DFT results

## amorphous Ti0.3Nb0.26Ta0.24Hf0.2O2.25
r²SCAN with HSE06's shift results
remark: a learned potential made the glass
calculated Tauc optical gap: 4.30 eV
n(633 nm): 2.200